DFT results

r2SCAN on r2SCAN+rVV10 geometries predicts that a free-standing (-111) film of 5 cation layers cut from monoclinic (P21/c) HfO2 (with 1 H2O taken up on each face per 44 Å² cell) (remark: the same calculation in r2SCAN+rVV10 missed its lab check) has a γ_surf (mean of both faces, relative to the crystal and free H2O at 0 K) of 0.70 J m⁻² and an adsorption energy per H2O relative to the bare film (negative if favorable) of -1.534 eV.

HSE06 on r2SCAN+rVV10 geometries gives a substrate-free ZrO2 film with a thickness of 6 cation layers, cut parallel to the (010) plane of the polar Pca21 crystal (polar axis c, with 1 H2O taken up on each face per 27 Å² cell) (remark: the same calculation in r2SCAN+rVV10 missed its lab check) a γ_surf (mean of both faces, relative to the crystal and free H2O at 0 K) of 0.75 J m⁻² and an adsorption energy per H2O relative to the bare film (negative if favorable) of -1.665 eV.

r2SCAN on r2SCAN+rVV10 geometries gives a t-Hf0.5Zr0.5O2 (101) slab in vacuum (P42/nmc, 5 cation layers) (indexed on a 3.6 × 3.6 × 5.2 Å cell, Hf and Zr in alternate planes, at -3% biaxial strain, bare) (remark: not checked against measurements) a γ_surf (mean of both faces, relative to the equally strained crystal) of 1.24 J m⁻², an E − E_bulk(monoclinic P21/c, unstrained) of 437.0 meV per cation, an energy of the bulk counterpart under the same strain above the strain-free bulk P21/c phase of 107.8 meV per cation and a ΔE_vac (P+ surface minus P− surface) of -0.56 eV.